Calculated properties

HSE predicts that Si substituting for As in GaAlAsSb (P-4m2) (1 in 8) has a theoretical widest gap near the Fermi level of 0.973 eV and a theoretical gap between filled and empty levels of 0.000 eV.
r²SCAN predicts that a neutral Y vacancy (next to 1 Au and 1 O) in Y4AuGaO (P21/m) (28-atom cell) has a density of states within about 0.4 eV of the Fermi level of 0.527 states/eV per atom.
r²SCAN gives the (010) facet of CdGaNO (Pca21) (13.8 Å thick) an ionization potential of 5.02 eV.
GGA-PBEsol predicts that the (001) facet of Sc2InN3 (P4/nmm) (13.6 Å thick) has a surface energy of 0.90 J/m².
PET-OMAD-S (machine-learned potential) predicts that the (11-20) facet of AlB2-type ScZn2 (6.4 Å thick) has a surface energy of 1.53 J/m².
HSE predicts that NbPdSi (P-62m) (remark: doubtful: it includes the strain energy of another functional's geometry) has an energy of formation of -0.74 eV per atom.
GGA-PBEsol gives trirutile nickel tantalate a lattice constant a of 4.727 Å and a lattice constant c of 8.998 Å. As measured, it has a = 4.7, c = 9.1 Å (trirutile).
r²SCAN+rVV10 gives a neutral O interstitial in WMo3Se6Te2 (Imm2) (24-atom cell, from the pure elements) a defect formation energy of 1.08 eV.
r²SCAN gives Mg3La3Cu3As2P4 (Cm) an energy of formation of -1.05 eV per atom.
PET-OMat-S (machine-learned potential) gives BaIn2Te4 (P4/nbm) a shear modulus (Hill average) of 9.90 GPa, a Young's modulus (Hill average) of 25.17 GPa, an elastic constant C11 of 28.27 GPa, an elastic constant C12 of 12.78 GPa, an elastic constant C13 of 10.21 GPa and an elastic constant C33 of 43.64 GPa.
PET-OMAD-S (machine-learned potential) gives W2MoGe3Si3 (I4mm) a shear modulus (Hill average) of 148.2 GPa, a Young's modulus (Hill average) of 354.2 GPa, a Poisson's ratio (Hill average) of 0.196, a longitudinal speed of sound in a polycrystal of 6.251 km/s, a transverse speed of sound in a polycrystal of 3.846 km/s and an elastic Debye temperature of 522.9 K.
r²SCAN+rVV10 gives copper incorporated on the iridium sublattice (CuIr) (next to 8 Ir and 4 Ru) in RuIr3 (P4/mmm) (substituted fraction x = 1/24) a density of states within about 0.4 eV of the Fermi level of 0.880 states/eV per atom.
HSE predicts that the (100) facet of Rh3Pt (I4/mmm) (3.8 Å thick) has a work function of 5.38 eV.
HSE gives fluorine incorporated on the oxygen sublattice (FO) (site 4 of 4) in K6CuSi2O8 (P-1) (substituted fraction x = 1/16) a lattice constant a of 6.201 Å, a lattice constant b of 6.718 Å, a lattice constant c of 7.765 Å, a mean distance from the doped site to its nearest neighbour of 1.725 Å and a change in volume per atom of 2.231 %.
r²SCAN+D3(BJ) gives Ba6Os2N6O (R-3) a net moment of 0.13 μB per atom.
r²SCAN+rVV10 predicts that neutral antisite magnesium on the nickel sublattice (MgNi) (16-fold site) in MgNi3 (P-4m2) (Mg-rich case, periodic cell with 24 atoms) has a defect formation energy of -1.27 eV.